surface reaction Si2H6(ads) → 2 SiH3(ads) on Mo(110) with (CH3)3CN preadsorbed at a coverage of 1.7 nm⁻², supercell area of 1.75 nm²
functional: optB88-vdW//rev-vdW-DF2
remark: the same calculation in rev-vdW-DF2 missed its lab check on clean surfaces' barriers; the path may rise further; only an estimate, as no saddle converged; further bonds break past the saddle
Ea,app (from the gas-phase reactant): 0.05 eV

HCOOH(ads) → COOH(ads) + H(ads) on Ir(211) at a CH2CHCH2 precoverage of 1.8 nm⁻², supercell area of 1.09 nm²
functional: optB88-vdW//rev-vdW-DF2
remark: the same calculation in rev-vdW-DF2 missed its lab check on clean surfaces' barriers; any barrier to entering the layer is left out
Ea,app (from the gas-phase reactant): -0.89 eV

reaction Ru(tmm)(CO)3* → Ru(CO)3* + tmm* on Ru(10-15) precovered with 2.4 tmm per nm², 1.69 nm² cell, tmm: trimethylenemethane
functional: RPBE//rev-vdW-DF2
remark: the barrier may be far too high, as the path may not begin at the reactant's lowest pose
Ea,app (from the gas-phase reactant): 1.63 eV